Computed values

DFT (LDA) predicts that a (100) film of Ca2Pd2Bi (about 8 Å thick (on the ordered crystal's own axes), with Ba for the outermost Ca) has a computed bandgap of 0.00 eV.
DFT-r2SCAN predicts that a Na2Li2SrP2(11-20) slab (R-3m, No. 166) (8.8 Å thick film) has a computed bandgap of 1.31 eV.